Compound	Space group	System	Method	Remark	Result	experiment
PtIr3Ge2	P-6m2	-	r²SCAN	-	D(E) averaged from about 0.2 eV below to about 0.2 eV above E_F 0.384 states/eV per atom	-
CrPt₄CoP	#123	on the lattice of CrPt4PdP	PBEsol	-	D(E) averaged from about 0.2 eV below to about 0.2 eV above E_F 1.201 states/eV per atom; spin polarization around the Fermi energy 36.58 %; maximum local spin moment 2.546 Bohr magnetons	-
MnAl	Pm-3m	-	LDA	-	D(E) averaged from about 0.2 eV below to about 0.2 eV above E_F 1.116 states/eV per atom; Fermi-surface average of v_F 2.673 10⁵ m/s; spin polarization around the Fermi energy -82.17 %; maximum local spin moment 1.722 Bohr magnetons	MnAl (τ, P4/mmm): ordered moment 1.94 μB (for Mn)
ordered W₀.₅Mo₀.₅CrC	#6	-	LDA	-	D(E) averaged from about 0.2 eV below to about 0.2 eV above E_F 0.705 states/eV per atom	-
Ru₃Ni₂Cu	#99	-1.5% biaxial strain in the (001) plane	EV93	-	D(E) averaged from about 0.2 eV below to about 0.2 eV above E_F 1.248 states/eV per atom	-
TiWAl6	C2/m	-	PBEsol	-	D(E) averaged from about 0.2 eV below to about 0.2 eV above E_F 0.243 states/eV per atom	-
CuSnSb₂	#122	+0.75% biaxial strain in the (001) plane	PBEsol	-	D(E) averaged from about 0.2 eV below to about 0.2 eV above E_F 0.505 states/eV per atom; E_strained − E_unstrained 0.293 meV atom⁻¹; mean in-plane stress σ_∥ (positive = tensile) 0.269 GPa	-
rhombohedral lanthanum ferrite	-	+2% uniaxial strain along [11-20]	MS-B86bl	doubtful: the cells may differ in a second way, such as a distortion that only some of them made, so their differences needn't come from the stated change	D(E) averaged from about 0.2 eV below to about 0.2 eV above E_F 0.328 states/eV per atom; spin polarization around the Fermi energy -30.10 %	-
ordered Ta₀.₇₅Nb₀.₂₅	#63	+3.38% shear strain between [001] and [100]	PBEsol	-	D(E) averaged from about 0.2 eV below to about 0.2 eV above E_F 1.333 states/eV per atom; E_strained − E_unstrained 4.007 meV atom⁻¹; τ_shear 2.118 GPa	-
RhAl2	I4/mmm	-	SCAN	-	D(E) averaged from about 0.2 eV below to about 0.2 eV above E_F 0.273 states/eV per atom; Fermi-surface average of v_F 6.269 10⁵ m/s	-
NiCo₄Ge₂	#166	-0.75% biaxial strain in the (0001) plane	BEEF-vdW	-	D(E) averaged from about 0.2 eV below to about 0.2 eV above E_F 0.934 states/eV per atom; spin polarization around the Fermi energy -33.42 %; maximum local spin moment 0.625 Bohr magnetons	-
Mg₄RhPd₂Ag	#166	+3% biaxial strain in the (0001) plane	PBEsol	-	D(E) averaged from about 0.2 eV below to about 0.2 eV above E_F 0.433 states/eV per atom; E_strained − E_unstrained 17.95 meV atom⁻¹; mean in-plane stress σ_∥ (positive = tensile) 5.813 GPa	-
Nb2MoCu	P4/mmm	-	HSE12s	-	D(E) averaged from about 0.2 eV below to about 0.2 eV above E_F 0.655 states/eV per atom; Fermi-surface average of v_F 4.822 10⁵ m/s	-
Cu₃AsS₂Se₂	#42	-	PBEsol+D3(BJ)	-	D(E) averaged from about 0.2 eV below to about 0.2 eV above E_F 0.227 states/eV per atom	-
TiNbMo₆	#123	+4.5% shear strain between [110] and [001]	rMS-RPBEl	-	D(E) averaged from about 0.2 eV below to about 0.2 eV above E_F 0.594 states/eV per atom	-
Co2Au3In2Bi	Pmm2	at 4 GPa	PBEsol	-	D(E) averaged from about 0.2 eV below to about 0.2 eV above E_F 0.866 states/eV per atom; spin polarization around the Fermi energy -54.15 %; maximum local spin moment 1.395 Bohr magnetons	-